DFT results

formula & space group & system & functional & remark & result & experiment \\
\hline
Al1 Ti1 & P-6m2 & (11-20) face, d_slab = 8.5 Å & PBEsol & - & mean nearest-neighbour (NN) spacing 2.709 Å; distance between the top and bottom atomic planes of the slab 6.985 Å; separation of the closest pair of atoms 2.676 Å & - \\
Ta3NbS8 & P-3m1 & sheet, 1 layer & r2SCAN+D3(BJ) & - & energy of cleavage 0.5 J/m² & - \\
alpha-GeSe & Pnma & - & optB86b-vdW & doubtful: it includes the strain energy of another functional's geometry & formation energy -0.3 eV atom⁻¹ & formation enthalpy = -50.3 kJ/mol (298.15 K) \\
Na1 O2 Sb1 & C2/c & neutral vacancy on the antimony sublattice (V_Sb), 32-atom host supercell & r²SCAN & - & avg. 1NN radial relaxation around the defect (+ outward, − inward) 0.581 Å; greatest distance moved by any host atom 1.236 Å & - \\
Au2 In1 Sb1 & P21/m & - & r2SCAN+SOC & - & theoretical band-gap energy 0.0 eV & - \\
N5 Ti3 V1 Zr1 & I4mm & - & MACE-MPA-0 (machine-learned potential) & without LO-TO splitting & highest-frequency Γ mode without LO–TO splitting 551 cm^-1 & - \\
c-Si & - & (001) face, 10.9-Å-thick slab passivated with hydrogen & HSE06@PBE & - & ionization energy 5.4 eV & - \\
C1 Ge1 Si4 & Imm2 & neutral vacancy on the carbon sublattice (V_C), 30-atom host supercell & LDA & - & avg. 1NN radial relaxation around the defect (+ outward, − inward) 0.000 Å; greatest distance moved by any host atom 0.322 Å & - \\
Hf1 O4 Ti1 & C2/m & (100) face, d_slab = 15.4 Å & PBE & - & specific surface energy 0.9 J/m² & - \\
Se1 Te1 W1 & P63mc & 2D slab, 2 ML & rVV10 & doubtful & ionization energy 5.4 eV & - \\
Al1 As4 Ga3 & R3m & (11-20) face, d_slab = 6.0 Å & r²SCAN & doubtful: it includes the strain energy of another functional's geometry & specific surface energy 0.8 J/m² & - \\
O4 Si1 Sn1 & I41/amd & - & PBE & - & volume per atom 11 Å3/atom & - \\